Simulation summary

BiTl₂FeO₆ in No. 1, spins parallel by DFT (PBEsol) -> V/N 13.6 A^3/atom
RbFeSe₂ in No. 15 by DFT (PBEsol) -> V/N 27.7 A^3/atom
Cs2ZnSi in Cmcm, -1% biaxial strain in the (001) plane by DFT (PBEsol) -> V/N 35.6 A^3/atom
DyPdCu₃Au in No. 160 by GAM -> spin polarization near the Fermi level -77.47 %, maximum atom-resolved spin moment 4.495 μ_B
RbKSnCl6 in I-4 by HSE06 hybrid DFT -> V/N 30.3 A^3/atom
Sr₂LiAuIn₄ in No. 38 by MACE-MPA-0 (machine-learned potential) -> formation energy from the elements -0.45 eV atom⁻¹
CaSnSb₂O₈ in No. 12, on the lattice of CaSnAs2O8 by HSE06 hybrid DFT -> calculated smallest valence-to-conduction band gap at the same k-point 3.116 eV
TiPt2S2Se4 in Cm, +1.5% shear strain between [100] and [010] by HSE06+D3 -> mean nearest-neighbour distance 2.418 Å, minimum first-shell coordination distance d_min of S 2.315 Å, distance from S to its farthest first-shell neighbor 2.465 Å
V6WMo in P4/mmm by DFT (PBEsol) -> V/N 13.6 A^3/atom
La₂FeScSe₆ in No. 225, at 1 GPa by DFT (PBEsol) -> V/N 22.5 A^3/atom
C14H4S12 in P-1, at 6 GPa by rVV10 (remark: without LO-TO splitting) -> highest Γ-point phonon frequency 3115 cm⁻¹
barium zirconate in No. 221, on the lattice of BaNpO3 by DFT (PBEsol) -> bulk modulus B 87 GPa